Calculations on SiF(NHSiH3)3 + H2O2 → SiH3(NH2) + SiF(OOH)(NHSiH3)2 (in water) (1 M in pure H2O, no dissociation, no explicit solvent waters) with r2SCAN-D4/SMD//B3LYP-D4 (remark: checked against only a few measurements) yield a G(products) − G(reactants) at 25 °C of -15.8 kJ/mol.
Calculations on the reaction Si* + F* + H2(g) → SiH* + HF(g) at a top Si atom (originally bonded to 3 N and 1 F) on β-Si3N4(0001) with 6.0 F and 6.0 NH per nm² (1.50 nm² cell) with ωB97M-V//r2SCAN+rVV10 (remark: not checked against measurements) yield a reaction energy of ligand uptake of 1.49 eV.
Calculations on the Ti_i defect in 4H-silicon carbide (P6_3mc) (N↑ − N↓ equivalent to 3 μB at q = +1 and 2 μB at q = 0) with DD-r2SCAN (remark: the spin is unsure; such values missed their lab check) yield a spectral width of the emission at T = 0 K (h⁺ capture, initial q = 0) of 0.36 eV.
With r2SCAN+rVV10//rev-vdW-DF2, we obtain for the surface step CH3C* + O* → CH2C* + OH* on the (111) face of copper (remark: not checked against measurements) a ΔEr (each adsorbed species calculated separately) of -0.36 eV.